DFT results

We ran ωB97X-D3(BJ) on gaseous InCl2(StBu)⁻ (doublet, anion of: (tert-butanethiolato)dichloroindium) and found that its In-Cl distance (center to ligand) is 2.445 Å, its In-S distance is 2.468 Å, its Cl-In-Cl angle is 103 degrees and its Cl-In-S angle is 110 degrees. We ran ωB97X-D3(BJ) on gaseous InCl3(PMe3) (name: trichloro(trimethylphosphine)indium) and found that its In-Cl distance (center to ligand) is 2.337 Å, its In-P distance is 2.535 Å, its Cl-In-Cl angle is 116 degrees, its smallest Cl-In-P angle is 101 degrees and its largest Cl-In-P angle is 102 degrees. When gaseous InCl3(AsH3) (name: (arsine)trichloroindium) is calculated with ωB97X-D3(BJ), the In-Cl distance (center to ligand) is 2.317 Å, the In-As distance is 2.706 Å, the smallest As-In-Cl angle is 98 degrees, the largest As-In-Cl angle is 99 degrees and the Cl-In-Cl angle is 118 degrees. We ran PBE0-D3(BJ) on gaseous InCl2(NiPr2) and found that its In-Cl distance (centre to ligand) is 2.319 Å, its In-N distance (centre to ligand) is 2.004 Å, its intrinsic atomic orbital charge on the central In is 0.98 e and its Bader charge on the central In is 1.59 e.